## hydroxylated α-cristobalite SiO2(101) (single silanols, 4.9 OH/nm²), Ta atom (bonded to 5 O, and to O of the surface) of intact adsorbed Ta(OMe)5, adsorbate coverage of 0.61 per nm²
HSE06 ΔSCF on r2SCAN+rVV10 geometries results
remark: not checked against measurements; less sure for a transition metal in a compound
core-level Ta 4f7/2 binding-energy shift (relative to Ta bonded to 5 O in gaseous Ta(OMe)5): -0.01 eV